DFT results

* SnSi3 (P-4m2): r2SCAN density 3.598 g cm⁻³, average nearest-neighbour interatomic distance 2.457 Å, lattice parameter along the a axis 4.036 Å, unit cell dimension c 11.50 Å, average of the 4 shortest interatomic distances from the Sn site 2.558 Å
* FeRuGa (Cm): PBEsol (remark: not the ground state) density 9.933 g cm⁻³, average nearest-neighbour interatomic distance 2.495 Å, lattice parameter along the a axis 5.918 Å, lattice parameter b 8.205 Å, unit cell dimension c 6.413 Å, conventional-cell β 103.2 deg
* Al4 As6 Ga3 In1 N2 (Cm, no. 8): r2SCAN density 4.423 g cm⁻³, average nearest-neighbour interatomic distance 2.283 Å, lattice parameter along the a axis 25.10 Å, lattice parameter b 3.951 Å, unit cell dimension c 6.985 Å, conventional-cell β 99.66 deg
* Ge1 La4 P2 Se1 (Imma, no. 74): r2SCAN density 5.555 g cm⁻³, average nearest-neighbour interatomic distance 3.034 Å, lattice parameter along the a axis 8.651 Å, lattice parameter b 8.679 Å, unit cell dimension c 12.25 Å
* Be3 Se4 Te2 Zn3 (P3m1, no. 156): PBEsol density 5.135 g cm⁻³, average nearest-neighbour interatomic distance 2.338 Å, lattice parameter along the a axis 3.924 Å, unit cell dimension c 19.26 Å, average of the 4 shortest interatomic distances from the Be site 2.348 Å
* CsGeBiI6 (P-31c): HSE06 density 4.179 g cm⁻³, average nearest-neighbour interatomic distance 3.124 Å, lattice parameter along the a axis 7.844 Å, unit cell dimension c 17.54 Å
* Cu1 Ir3 Ni3 (Cm, no. 8): r2SCAN density 15.63 g cm⁻³, average nearest-neighbour interatomic distance 2.546 Å, lattice parameter along the a axis 8.432 Å, lattice parameter b 2.651 Å, unit cell dimension c 7.787 Å, conventional-cell β 94.64 deg
* AuCu2GeTe4 (Ama2): r2SCAN density 6.854 g cm⁻³, average nearest-neighbour interatomic distance 2.585 Å, lattice parameter along the a axis 8.492 Å, lattice parameter b 8.488 Å, unit cell dimension c 12.20 Å
* Hg1 Mg1 Zr1 (P4/nmm, no. 129): r2SCAN density 8.126 g cm⁻³, average nearest-neighbour interatomic distance 2.989 Å, lattice parameter along the a axis 3.244 Å, unit cell dimension c 12.28 Å, average of the 12 shortest interatomic distances from the Hg site 3.096 Å
* Ag1 Ga1 Y1 (C2/m, no. 12): PBEsol density 7.240 g cm⁻³, average nearest-neighbour interatomic distance 2.724 Å, lattice parameter along the a axis 10.37 Å, lattice parameter b 4.476 Å, unit cell dimension c 7.086 Å, conventional-cell β 132.0 deg
* Nb1 Se4 W1 (Pm, no. 6): r2SCAN+D3(BJ) density 7.774 g cm⁻³, average nearest-neighbour interatomic distance 2.541 Å, lattice parameter along the a axis 5.858 Å, lattice parameter b 3.383 Å, unit cell dimension c 6.687 Å, conventional-cell β 107.2 deg
* Ag1 I1 Mg2 O6 (R3, no. 146), R3 chemical order, 62% hetero-pairs: r2SCAN density 5.247 g cm⁻³, average nearest-neighbour interatomic distance 1.969 Å, lattice parameter along the a axis 5.311 Å, unit cell dimension c 29.49 Å
* Cu7Pb (Fm-3m): r2SCAN density 10.18 g cm⁻³, average nearest-neighbour interatomic distance 2.660 Å, lattice parameter along the a axis 7.522 Å, average of the 12 shortest interatomic distances from the Pb site 2.660 Å
* Sc3CoMn2 (P4/mmm): PBEsol density 5.381 g cm⁻³, average nearest-neighbour interatomic distance 2.708 Å, lattice parameter along the a axis 3.086 Å, unit cell dimension c 9.841 Å, average of the 8 shortest interatomic distances from the Mn site 2.762 Å
* Bi2 Ge1 S7 Sb2 (P3m1, no. 156): r2SCAN+rVV10 density 5.471 g cm⁻³, average nearest-neighbour interatomic distance 2.713 Å, lattice parameter along the a axis 3.929 Å, unit cell dimension c 21.77 Å, avg. 1NN shell distance (S site) 2.792 Å
* Cd1 Hg3 P8 Pb2 Si2 (C2, no. 5): r2SCAN density 6.175 g cm⁻³, average nearest-neighbour interatomic distance 2.364 Å, lattice parameter along the a axis 8.229 Å, lattice parameter b 11.39 Å, unit cell dimension c 8.217 Å, conventional-cell β 90.00 deg